Simulation summary

a La1 Pd1 Si1(11-20) slab [P6_3/mmc, hexagonal] (8.4 Å thin film) was studied in GGA-PBEsol, where its specific surface energy equals 1.43 J/m2.
The (010) surface of Hf2Co4Ga3 [C2/m] (8.6 Å film) was studied in HSE (remark: doubtful: it includes the strain energy of another functional's geometry), where its specific surface energy equals 1.71 J/m2.
a Cu5 La4 Y1(110) slab [P4/mmm, tetragonal] (10.0 Å thin film) was studied in r2SCAN+SOC (remark: doubtful: it includes the strain energy of another functional's geometry), where its specific surface energy equals 0.84 J/m2.
an Al1 Sb1(010) slab [Cm, monoclinic] (9.6 Å thin film) was studied in HISS (remark: doubtful: it includes the strain energy of another functional's geometry), where its specific surface energy equals 0.15 J/m2.
Within GGA-PBEsol, an Au2 Bi1 Cu2 Sn3(11-20) slab [P3m1, trigonal] (8.6 Å thin film) is found to have a specific surface energy of 0.79 J/m2.
a Ba1 Bi1 Cu1(100) slab [I4_1md, tetragonal] (9.4 Å thin film) was studied in HSE (remark: doubtful: it includes the strain energy of another functional's geometry), where its specific surface energy equals 0.71 J/m2.
a Be1 Hg3 Te4(100) slab [I-42m, tetragonal] (12.6 Å thin film) was studied in r²SCAN (remark: doubtful: the cells may differ in a second way, such as a distortion that only some of them made, so their differences needn't come from the stated change), where its specific surface energy equals 0.44 J/m2.
an As1 Cu1 Se2(100) slab [Pna2_1, orthorhombic] (7.6 Å thin film) was studied in GGA-PBEsol, where its specific surface energy equals 0.14 J/m2.
Within LDA, the (100) surface of Mg2MnSe3 [Imm2] (4.2 Å film) (remark: not the ground state; doubtful: it includes the strain energy of another functional's geometry) is found to have a specific surface energy of 0.54 J/m2.
Within r²SCAN, a Ga2 Mg1 Pt1 Sr1(100) slab [Imm2, orthorhombic] (4.4 Å thin film) is found to have a specific surface energy of 0.88 J/m2.
Within GGA-PBEsol, a Cu2 Ga2 Sc1 Y1(11-20) slab [P-3m1, trigonal] (6.4 Å thin film) is found to have a specific surface energy of 1.74 J/m2.
a Cu1 K1 Te1(11-20) slab [P-6m2, hexagonal] (15.4 Å thin film) was studied in r²SCAN, where its specific surface energy equals 0.38 J/m2.